Simulation summary

- Al1 In1 P2 (P4̄m2, tetragonal), uniaxially strained by +0.5% along [110]: HSE06 computed bandgap 2.32 eV [lab value: Al0.5In0.5P (alloy, F-43m): smallest direct gap = 2.61 eV (film, 6e+17 carriers per cm³, p-type cladding layer in laser structure, photoreflectance)]
- Al1 In1 N2 (Cm, monoclinic), (001) in-plane biaxial strain of -0.75%: r2SCAN hole conductivity effective mass (directional harmonic mean) 0.467 m₀
- Li2ScAlO4 (P-3m1): revPBE hole conductivity effective mass (directional harmonic mean) 1.112 m₀
- Ag1 Li5 Te3 (P6̄2m, hexagonal): r2SCAN average volume per atom 25.7 Å3/atom